Crystal, Symmetry, Theory, Bulk modulus B [GPa]
Co₂RuV, "P4/mmm, No. 123", PBEsol, 286
GaHf₂Li, "Fm3̄m, No. 225", PBEsol, 105
RbS₄TlY₂, "P6̄m2, No. 187", PBEsol, 49
Zr2Zn2GaSn, P-6m2, PBEsol, 116
Ag₃CaGa₂, "Cmmm, No. 65", PBEsol, 80
MoO₈PbSrW, "I4̄, No. 82", PBEsol, 73
Hf3NbC2N2, Pmm2, PBEsol, 276
MoTaTiW, "F4̄3m, No. 216", PBEsol, 224